Simulation summary

LiSrAs [P4/nmm] / RPA@r2SCAN / formation energy from the elements -1.18 eV per atom